We ran optB86b-vdW on r2SCAN geometries on Ge impurity in NbAl3 [I4/mmm] (chemical potentials bounded by the elemental phases or spontaneous vacancy formation, competing compounds not considered) (remark: the same calculation in r2SCAN missed its lab check) and found that its equilibrium activation energy of diffusion by Al vacancies, from its most stable site (Nb-rich) is 2.26 eV and its equilibrium activation energy of diffusion by Al vacancies, from its most stable site (Al-rich) is 2.82 eV.
We ran RPBE on r2SCAN geometries on Ga impurity in RhAl [Pm-3m] (chemical potentials bounded by the elemental phases or spontaneous vacancy formation, competing compounds not considered) (remark: the same calculation in r2SCAN missed its lab check) and found that its equilibrium activation energy of diffusion by Al vacancies, from its most stable site (Rh-rich) is 1.84 eV and its equilibrium activation energy of diffusion by Al vacancies, from its most stable site (Al-rich) is 3.43 eV.